Calculated properties

formula & space group & system & theory & remark & result \\
\hline
tantala & C2/m & -2.25% biaxial (010) strain at constant perpendicular cell length & SevenNet-l3i5 (machine-learned potential) & - & energy relative to the unstrained cell 11.90 meV/atom; mean in-plane stress, positive in tension -4.737 GPa \\
Ga2Al2PAs3 & P3m1 & +2% uniaxial strain along [0001], other dimensions held & PET-OMAD-S (machine-learned potential) & - & energy relative to the unstrained cell 3.945 meV/atom; uniaxial stress, positive in tension 2.800 GPa \\
La$_2$Pd$_4$Al$_3$Si & P$\bar{4}$m2 & +2.4% biaxial (100) strain at constant perpendicular cell length & HSE06 hybrid DFT & - & energy relative to the unstrained cell 14.79 meV/atom; mean in-plane stress, positive in tension 5.038 GPa \\
Y3InS6 & Cmc21 & -0.75% uniaxial strain along [100] & SevenNet-0 (machine-learned potential) & - & energy relative to the unstrained cell 0.378 meV/atom; uniaxial stress, positive in tension -0.673 GPa \\
Mn$_2$FeAl$_3$ & P4/mmm & -1% isotropic strain within the (001) plane & GGA-PBEsol & doubtful & energy relative to the unstrained cell 2.023 meV/atom \\
MgCo$_2$BiO$_6$ & R3 & -1% isotropic strain within the (0001) plane & PET-OMAD-S (machine-learned potential) & - & energy relative to the unstrained cell 2.216 meV/atom; mean in-plane stress, positive in tension -3.632 GPa \\
InAl$_7$N$_2$P$_6$ & Pmm2 & uniaxial [010] strain of +1.2% & GFN1-xTB (tight binding) & - & energy relative to the unstrained cell 0.785 meV/atom; uniaxial stress, positive in tension 1.000 GPa \\
CdHgS$_2$ & Pna2$_1$ & +1.5% biaxial (001) strain at constant perpendicular cell length & GGA-PBEsol & - & energy relative to the unstrained cell 4.653 meV/atom; mean in-plane stress, positive in tension 1.928 GPa \\